{"formula": "LiYB4H16", "sg": "No. 111", "case": "neutral H interstitial, periodic cell with 44 atoms", "xc": "DSH", "calculated largest gap near E_F [eV]": 5.755, "calculated energy separation between the highest filled and lowest empty states [eV]": 5.755, "total spin moment m_s of the cell [Bohr magnetons]": 1, "largest atomic spin magnetic moment [Bohr magnetons]": 0.363}
{"formula": "BaIrIn2(11-20) surface", "sg": "No. 160", "case": "4.7-Å-thick slab", "xc": "DFT-PBEsol", "E_surf [J/m²]": 0.72}